Formula; Case; Functional; Remark; Result
clean ruthenium (0001) surface; "reaction Hf(NMe2)4 → Hf(NMe2)3* + NMe2* (Hf(NMe2)4 = tetrakis(dimethylamido)hafnium) at a full inhibitor layer of 1-hexyne (bound by BuCCH → C6H9* + ½ H2; 6.3 per nm²), 1.57 nm² surface unit cell, gas-phase pressure of 10 Pa"; transition-state theory on rev-vdW-DF2//r2SCAN+rVV10; "not checked against measurements; a structure isn't fully relaxed; a surface atom is drawn up, over an unknown barrier; from a constrained structure, not a true saddle; the final products' energy is unknown; with estimated vibrations"; "log10 of net reaction events per site per second at 150 °C, disregarding competing reactions -103.2; log10 of net reaction events per site per second at 250 °C, disregarding competing reactions -84.8; log10 of net reaction events per site per second at 350 °C, disregarding competing reactions -72.2"
amorphous SiO2 with 4.1 F per nm²; reaction HfCl4 → HfCl3* + Cl* (opening one of the surface's Si-O bonds), 1.45 nm² cell, gas at 10 Pa; transition-state theory on optB88-vdW//r2SCAN+rVV10; "r2SCAN+rVV10 missed its lab check on sticking probabilities; one patch of a glass that a learned potential made; the product can fall back, so it assumes a further step that takes 1 s; the slab has a lower form; with estimated vibrations"; "log10 of net reaction events per site per second at 150 °C, disregarding competing reactions -7.5; log10 of net reaction events per site per second at 250 °C, disregarding competing reactions -7.3; log10 of net reaction events per site per second at 350 °C, disregarding competing reactions -8.2; log10 of net reaction events per site per second at 450 °C, disregarding competing reactions -8.9"